Calculated properties

- La2Pt4SnSb3 in #115: DFT-r2SCAN Sb 5p orbital occupancy per atom 3.4, antimony 5p band centre (filled states only, Fermi level at zero) -4.20 eV
- CaPtInGa in #12: DFT-r2SCAN partial DOS of Ca 3d states at EF per eV and Ca atom 0.30, partial DOS of Pt 5d states at EF per eV and Pt atom 0.19, partial DOS of In 5s states at EF per eV and In atom 0.054, partial DOS of In 5p states at EF per eV and In atom 0.41, partial DOS of Ga 4s states at EF per eV and Ga atom 0.049, partial DOS of Ga 4p states at EF per eV and Ga atom 0.42